Relaxed structures from a DFT study of a Si vacancy near the interface of HfO2/SiO2 on Si0.75Ge0.25(001) strained to Si

They can include metastable forms and reference structures, such as a clean host or a free molecule. Learned potentials proposed many of the starting structures, and made any amorphous part.

A periodic cell (Ge44H8Hf66O260Si199, charge +1, net moment 1 μB), relaxed in HSE06:
577
Lattice="10.8885 10.8885 0 -10.8885 10.8885 0 1.0626 -0.3853 38.1647" pbc="T T T"
O -8.047 13.607 0.114
O 2.845 13.626 0.12
O -2.566 8.104 0.171
Si -1.408 9.241 0.221
Si -6.854 14.711 0.249
Si 4.049 14.72 0.237
O -2.58 19.002 0.164
Si -1.418 20.135 0.212
Si 1.586 1.716 0.342
Si 1.972 6.983 0.325
Si 4.052 9.332 0.292
Si -6.821 9.373 0.296
Si 1.594 12.609 0.337
Si 1.997 17.929 0.294
Si -3.676 6.955 0.416
Si -3.69 17.849 0.409
Si -1.735 3.541 0.525
Si -3.411 12.656 0.513
Si 7.508 12.664 0.513
Si -1.77 14.421 0.507
Si 0.246 8.109 1.524
Ge 2.823 10.912 1.543
Si 0.237 18.996 1.503
Ge 5.577 8.147 1.643
Ge -5.302 8.162 1.644
Ge -8.074 10.916 1.563
Si -5.229 13.634 1.647
Si 5.679 13.637 1.627
Si 3.053 16.366 1.643
Si 3.036 5.419 1.702
Si -2.381 10.917 1.658
Si 8.511 10.905 1.663
Ge -2.599 16.247 1.74
Ge 0.071 2.715 1.805
Ge -2.582 5.361 1.756
Ge 0.055 13.619 1.769
Si 4.289 12.232 2.933
Si -1.059 6.744 2.966
Si -9.398 9.503 2.969
Si 1.517 9.501 2.98
Ge -3.857 9.559 2.99
Ge 6.991 9.592 2.974
Si -6.619 12.226 2.963
Ge 1.54 15.081 3.001
Si -1.092 17.648 2.954
Si -3.974 4.067 3.147
Ge 1.566 4.088 3.116
Si -6.539 6.768 3.103
Si 4.316 6.768 3.116
Si -3.987 14.962 3.149
Si -1.117 1.26 3.205
Si -1.128 12.163 3.188
Si -8.022 8.159 4.348
Ge 2.926 13.601 4.345
Ge -2.533 18.995 4.327
Si -2.544 2.688 4.441
Ge -2.454 8.126 4.365
Si 2.905 8.177 4.376
Si -5.263 10.948 4.39
Si 5.596 10.912 4.381
Si -2.548 13.592 4.432
Si 0.181 16.377 4.434
Si -5.241 5.449 4.526
Si 0.202 5.466 4.467
Si -10.649 10.779 4.514
Si 0.261 10.828 4.475
Ge -7.966 13.432 4.545
Si -5.274 16.316 4.526
Si -6.462 9.37 5.609
Si 9.674 9.468 5.747
Si 4.261 4.045 5.828
Si -1.145 4.051 5.791
Si -3.827 6.798 5.81
Si 1.568 6.831 5.762
Si 7.006 6.797 5.821
Si -1.135 9.507 5.781
Si 4.271 9.532 5.77
Si 1.586 12.245 5.803
Si 6.957 12.241 5.753
Si -3.915 12.271 5.787
Si -1.165 14.975 5.783
Si 4.245 14.973 5.777
Si 1.539 17.724 5.755
Si -9.312 11.961 6.059
Ge -2.52 10.889 7.137
Ge 8.339 10.878 7.13
Si -5.261 13.607 7.143
Ge 5.601 13.599 7.144
Ge 2.898 16.362 7.144
Ge 0.201 19.098 7.146
Si 0.213 2.679 7.203
Si -2.469 5.444 7.194
Ge 2.902 5.456 7.173
Ge 0.189 8.135 7.18
Si -5.204 8.177 7.201
Si 5.643 8.182 7.164
Si 2.958 10.922 7.168
Si 0.21 13.618 7.154
Si -2.477 16.37 7.164
Ge -9.243 9.897 8.196
Si -1.21 1.386 8.534
Ge -3.923 4.131 8.541
Si -6.597 6.83 8.52
Si 4.308 6.81 8.542
Ge 1.567 9.565 8.549
Si -1.143 12.26 8.523
Ge -3.9 14.995 8.533
Si 1.536 14.997 8.539
Si 1.529 4.098 8.561
Si -1.162 6.792 8.604
Si -3.856 9.544 8.571
Si 6.989 9.532 8.554
Ge -6.592 12.257 8.575
Si 4.281 12.256 8.583
Si -1.152 17.72 8.585
Si 0.173 0.047 9.837
Ge -7.934 8.355 9.777
Si 2.936 2.821 9.92
Si -5.281 5.495 9.941
Si 5.628 5.468 9.938
Si -2.52 8.18 9.947
Si 8.359 8.197 9.926
Si -5.161 10.921 9.949
Si 0.147 10.894 9.912
Si 5.679 10.917 9.93
Ge -2.517 13.6 9.942
Si 2.94 13.689 9.891
Si 0.215 16.367 9.925
Si 0.2 5.446 9.961
Ge 2.961 8.17 9.957
Ge 8.319 13.608 9.965
Si 1.543 1.413 11.118
Si 1.548 12.294 11.122
Si 1.569 17.805 11.215
Si -1.2 4.119 11.286
Si -3.914 6.84 11.275
Si 1.558 6.809 11.332
Si 6.986 6.837 11.266
Si -6.516 9.583 11.256
Si 4.369 9.56 11.283
Si 9.72 9.564 11.294
Si -1.177 15.03 11.267
Si 4.294 15.02 11.341
Si 4.31 4.132 11.365
Si -1.193 9.552 11.352
Si 6.977 12.238 11.396
Si -3.866 12.254 11.403
Ge 0.158 2.664 12.543
Ge -7.933 11.012 12.487
Ge 2.954 11.003 12.496
Ge 0.169 13.565 12.53
Si 2.97 16.498 12.63
Si 0.208 19.096 12.642
Ge -2.573 5.486 12.69
Si 2.976 5.55 12.714
Ge -5.218 8.2 12.731
Si 0.204 8.188 12.682
Ge 5.686 8.193 12.738
Ge -2.558 16.378 12.676
Si -2.547 10.873 12.8
Si 8.348 10.876 12.765
Si -5.227 13.632 12.759
Si 5.643 13.64 12.756
Si -9.247 9.609 13.848
Ge 1.567 15.02 13.828
Ge 1.557 4.083 13.876
Si 1.642 9.608 13.867
Si -1.145 17.761 14.042
Si -1.159 6.858 14.067
Si -6.609 12.234 14.06
Si -1.12 12.223 14.052
Si 4.275 12.239 14.059
Si 9.759 12.209 14.054
Si -3.905 15.009 14.145
Si -6.666 6.93 14.166
Si 4.237 6.931 14.188
Si 6.969 15 14.153
Ge -3.864 9.533 14.333
Ge 7.043 9.531 14.32
Si 2.629 2.51 15.226
Si 0.008 5.213 15.217
Si 2.632 13.435 15.198
Si 0.023 16.122 15.199
Si 0.542 0.182 15.281
Si -2.196 2.966 15.311
Si -7.641 8.786 15.331
Si 3.26 8.795 15.342
Si 0.55 11.092 15.282
Si -2.181 13.873 15.305
Si -5.063 5.767 15.441
Si 5.848 5.773 15.444
Si -5.842 10.434 15.377
Si 5.063 10.443 15.369
Si -2.647 7.836 15.623
Si 8.262 7.846 15.615
O 1.555 1.384 15.715
O 1.542 12.323 15.682
O -1.094 4.103 15.765
O -1.074 15.009 15.751
O -3.841 6.76 15.865
O 7.077 6.76 15.863
H 0.769 5.818 16.328
H 0.782 16.724 16.313
O 3.051 3.301 16.573
O -2.72 13.107 16.641
O 8.164 13.084 16.649
O 3.038 14.222 16.553
O 0.323 10.285 16.692
O 0.301 21.137 16.68
O 2.482 8.676 16.809
H -5.597 10.861 16.783
H 5.322 10.868 16.774
O 2.471 19.55 16.799
O 5.14 5.41 16.862
O 5.113 16.306 16.861
O -2.001 8.075 17.114
O -1.979 18.968 17.107
Si 1.281 9.385 17.666
Si 1.277 20.265 17.662
O -4.427 14.424 18.049
O 6.472 14.445 18.023
Si 2.583 3.395 18.118
Si -3.03 13.611 18.148
Si 7.855 13.613 18.149
Si 2.579 14.28 18.103
O 1.064 3.997 18.224
O -0.848 5.927 18.16
O 1.064 14.886 18.226
O -0.841 16.816 18.156
Si 5.317 4.652 18.27
O 0.327 8.271 18.341
Si 5.311 15.541 18.265
Si -1.1 7.513 18.354
Si -1.094 18.402 18.355
O 0.334 19.158 18.363
O -1.669 3.487 18.619
O -1.671 14.381 18.621
O 2.654 12.797 18.71
O 3.822 4.235 18.77
Si -0.391 4.501 18.803
O -8.922 10.286 18.805
O 1.962 10.273 18.831
O -8.224 12.813 18.752
O 3.825 15.1 18.768
Si -0.39 15.391 18.803
O -3.411 12.387 19.105
O 7.452 12.407 19.12
O -4.949 5.566 19.443
O 5.951 5.568 19.444
Si -8.834 11.653 19.675
Si 2.057 11.658 19.67
O -1.866 7.761 19.785
O -1.87 18.645 19.783
O 0.548 1.257 20.042
O 0.553 12.158 20.043
O -4.229 10.081 20.126
O 6.651 10.086 20.128
O -0.183 4.722 20.374
Si -3.361 11.439 20.401
Si 7.518 11.445 20.405
O -0.182 15.614 20.375
O -1.769 11.146 20.606
O 9.11 11.151 20.599
Si -4.517 5.189 20.961
O -7.974 11.466 21.021
O 2.926 11.488 21.012
Si -4.514 16.078 20.963
Si -0.512 1.028 21.213
O -3.077 4.533 21.24
Si -0.505 11.919 21.214
O -3.076 15.421 21.246
Si -1.699 7.99 21.386
Si -1.699 18.877 21.383
Hf -4.9 8.802 21.451
Hf 5.988 8.802 21.453
O -5.624 15.056 21.59
O 5.264 15.056 21.592
O -4.523 6.662 21.658
O 6.367 6.662 21.661
O 3.235 5.765 21.831
O -0.54 8.947 21.781
O -3.83 12.103 21.787
O 7.056 12.104 21.795
O 3.238 16.655 21.829
O -0.538 19.833 21.773
Hf -1.189 4.462 21.988
O -6.741 8.233 22.043
O 4.147 8.231 22.04
Hf -1.187 15.351 21.989
O -0.866 2.413 22.053
O -0.863 13.302 22.056
O -1.585 6.574 22.224
O -3.048 8.56 22.196
O 7.842 8.561 22.194
O -1.585 17.463 22.225
O 2.844 3.151 22.329
O 1.551 7.713 22.31
O 2.841 14.044 22.33
O 1.551 18.601 22.309
Si 3.876 4.375 22.354
Si 3.875 15.265 22.355
O 0.14 0.278 22.493
Si 3.01 7.194 22.533
O 0.153 11.17 22.491
Si 3.01 18.084 22.533
O -5.482 10.261 22.733
O 5.407 10.26 22.736
Hf -7.762 11.927 22.932
Hf 3.127 11.931 22.929
O 0.378 4.806 23.308
Hf 0.694 9.239 23.292
O 0.379 15.696 23.31
Hf 0.691 20.127 23.29
O -8.302 9.964 23.442
O 2.591 9.967 23.438
Hf -3.323 6.635 23.485
Hf -3.323 17.524 23.485
Hf -4.317 11.739 23.68
Hf 6.569 11.738 23.685
O -6.008 12.824 23.732
O 4.878 12.824 23.735
O 1.575 1.822 23.876
O 1.578 12.712 23.88
O 3.831 4.605 24.008
O -4.428 5.01 23.987
O 3.83 15.495 24.009
O -4.428 15.899 23.988
Hf -0.462 1.544 24.109
O -2.045 4.865 24.102
Hf -0.459 12.434 24.109
O -2.044 15.754 24.103
O 3.34 7.215 24.205
O -5.017 7.607 24.209
O 5.871 7.608 24.209
O -2.49 12.873 24.16
O 8.396 12.873 24.162
O 3.34 18.104 24.205
Hf 1.834 3.831 24.335
Hf -6.452 9.196 24.286
Hf 4.436 9.197 24.288
Hf 1.835 14.721 24.337
O 0.565 7.829 24.821
O 0.564 18.717 24.82
Hf -0.473 6.033 24.888
O -2.171 7.436 24.942
O -0.253 10.614 24.893
O 10.633 10.614 24.894
Hf -0.474 16.921 24.89
O -2.171 18.325 24.944
O -4.675 10.155 25.049
O 6.213 10.154 25.053
Hf 5.032 5.918 25.153
O -7.185 11.218 25.23
O 3.705 11.215 25.235
Hf -3.399 14.496 25.177
Hf 7.489 14.496 25.177
Hf 5.033 16.806 25.153
O 0.107 3.063 25.418
O 0.107 13.952 25.419
O 1.366 5.483 25.614
O 1.365 16.372 25.616
O -4.323 12.565 25.684
O 6.564 12.565 25.687
Hf -6.36 13.074 25.867
Hf 4.527 13.073 25.87
O 2.704 3.005 26.049
O 2.704 13.895 26.052
O -5.314 14.894 26.093
O 5.574 14.894 26.093
Hf 2.147 7.313 26.171
O -7.188 8.772 26.185
O 3.7 8.771 26.188
Hf 2.147 18.203 26.17
O -4.198 6.263 26.492
O 6.688 6.264 26.493
O 3.743 6.022 26.67
O -2.284 9.76 26.679
O 8.603 9.76 26.681
O 3.744 16.912 26.67
O -1.11 5.991 26.765
O -1.112 16.878 26.766
Hf -2.595 7.573 26.942
Hf 8.292 7.574 26.944
Hf -0.366 10.424 26.948
Hf 10.521 10.424 26.948
Hf -4.066 10.637 26.91
Hf 6.82 10.635 26.915
O 1.451 0.769 27.02
O 1.273 9.115 27.036
O 1.452 11.657 27.022
O 1.272 20.004 27.034
O -2.912 3.746 27.073
Hf -7.875 10.466 27.073
Hf 3.014 10.465 27.076
O -2.913 14.635 27.073
O -0.965 1.452 27.204
O -0.965 12.339 27.204
Hf 0.928 2.706 27.317
Hf 0.928 13.594 27.317
O -6.204 11.783 27.509
O 4.685 11.782 27.512
O -4.387 8.817 27.723
O 6.501 8.816 27.726
Hf -4.387 4.91 28.058
Hf -4.388 15.799 28.058
O 1.928 6.89 28.228
O -0.922 7.923 28.184
O 1.931 17.781 28.227
O -0.923 18.811 28.184
O -3.636 12.019 28.34
O 7.253 12.019 28.342
O -0.511 3.906 28.364
O -0.511 14.793 28.363
O 2.234 3.774 28.481
Hf -2.025 13.377 28.54
Hf 8.864 13.378 28.54
O 2.233 14.663 28.481
O -5.989 14.56 28.631
O 4.9 14.559 28.63
Hf 3.367 5.46 28.653
O -2.871 6.163 28.708
Hf 3.368 16.349 28.651
O -2.873 17.051 28.709
Hf -0.939 5.849 28.905
Hf -0.941 16.737 28.905
O -5.681 6.389 29.006
O 5.206 6.388 29.008
O -8.125 9.706 29.035
O 2.765 9.703 29.039
O -0.273 10.318 29.029
O 10.614 10.319 29.029
Hf 0.822 8.5 29.138
Hf 0.823 19.389 29.135
Hf -5.302 12.76 29.36
Hf 5.587 12.76 29.359
O 0.912 1.858 29.526
O 0.912 12.746 29.525
Hf -5.124 8.325 29.551
Hf 5.763 8.324 29.555
O -3.601 14.34 29.571
O 7.288 14.342 29.571
O -5.493 10.471 29.808
O 5.396 10.469 29.81
O -7.165 12.385 30.062
O 3.724 12.383 30.063
O 0.166 6.926 30.277
O 0.167 17.814 30.274
Hf 2.349 2.958 30.362
O -1.634 12.742 30.43
O 9.255 12.744 30.43
Hf 2.351 13.845 30.361
O 2.883 5.096 30.538
O -3.516 8.204 30.539
O 7.373 8.205 30.541
O 2.887 15.981 30.537
Hf -7.287 10.353 30.682
Hf 3.604 10.351 30.686
Hf -0.005 11.361 30.742
Hf 10.884 11.361 30.742
O -1.353 4.627 30.925
O -1.354 15.515 30.923
O 0.893 9.344 31.047
O 0.895 20.232 31.044
O -6.479 8.47 31.06
O 4.412 8.47 31.069
O -5.039 13.364 31.411
O 5.851 13.363 31.408
Hf -2.968 14.11 31.558
Hf 7.921 14.11 31.558
O 1.941 0.829 31.766
O 1.06 3.67 31.83
O 1.941 11.715 31.764
O 1.061 14.558 31.827
Si -0.309 4.476 32.135
Si -3.18 8.396 32.104
Si 7.708 8.395 32.106
Si -0.309 15.363 32.133
O 3.508 3.375 32.223
O 3.509 14.261 32.224
O -3.822 15.792 32.248
O -3.818 4.904 32.253
Hf 0.265 7.848 32.301
Hf 0.266 18.735 32.297
O 2.393 7.199 32.432
O -1.722 7.835 32.368
O -1.013 10.971 32.442
O 9.876 10.97 32.44
O 2.394 18.086 32.422
O -1.722 18.721 32.365
O -3.428 9.94 32.486
O 7.462 9.938 32.492
Hf 2.512 5.172 32.616
Hf 2.512 16.059 32.612
Si -6.065 13.472 32.677
Si 4.825 13.468 32.673
O 0.348 5.795 32.779
O -3.075 12.583 32.806
O 7.815 12.582 32.806
O 0.348 16.682 32.776
O -4.383 7.575 32.921
O 6.505 7.574 32.922
O -7.676 9.825 32.865
O 3.208 9.822 32.872
O 4.244 11.991 33.045
O 4.728 5.937 33.106
Hf -6.835 7.937 33.119
Hf 4.051 7.936 33.132
Si -2.48 11.121 33.089
Si 8.41 11.121 33.091
O -6.646 11.997 33.052
O 4.732 16.826 33.109
Si -8.151 11.345 33.152
Si 2.737 11.344 33.151
O -1.111 14.451 33.247
O -1.111 3.566 33.251
Si -4.51 5.926 33.254
Si 6.375 5.925 33.251
O -5.472 14.182 34.023
O 5.425 14.173 34.017
O 0.299 8.686 34.107
O 0.297 19.577 34.099
O 1.915 0.763 34.471
O 1.914 11.656 34.468
O 2.434 5.174 34.582
O 2.437 16.069 34.577
O -3.701 5.827 34.67
O -2.627 10.932 34.714
O 8.269 10.934 34.716
O -3.705 16.711 34.666
Si -0.905 3.408 34.903
Si -0.905 14.295 34.901
O 3.427 7.574 34.999
O 3.418 18.479 34.982
O 0.618 2.86 35.258
O 0.621 13.753 35.253
O -1.622 7.433 35.429
O -2.085 13.357 35.445
O 8.801 13.362 35.447
O -1.265 15.767 35.448
O -1.627 18.322 35.418
O 3.481 2.502 35.516
O -1.262 4.879 35.457
Si -0.126 8.105 35.536
O 3.487 13.391 35.509
Si 5.111 13.648 35.539
Si -5.784 13.653 35.545
Si -0.132 18.995 35.528
Si 1.95 1.927 35.603
Si -2.403 6.033 35.63
Si 2.445 6.414 35.611
Si 1.954 12.821 35.599
Si -2.406 16.921 35.623
Si 2.443 17.317 35.595
Si -3.084 12.102 35.722
Si 7.811 12.101 35.727
O -4.693 12.434 35.673
O 6.201 12.429 35.68
O 0.946 6.958 35.908
O 0.94 17.847 35.896
O -0.079 9.173 36.797
O -5.457 14.63 36.816
O 5.438 14.634 36.803
O -0.084 20.063 36.788
O 1.854 1.225 37.063
O 2.83 5.813 37.083
O -3.027 5.964 37.131
O 1.864 12.118 37.056
O 2.849 16.738 37.067
O -3.03 16.852 37.122
H 5.742 9.499 37.228
O -2.792 11.634 37.235
O 8.122 11.637 37.237
H -5.105 9.567 37.26
H -0.159 3.595 37.38
H -0.22 14.471 37.352
O 4.013 7.821 38.04
O -6.868 7.89 37.997
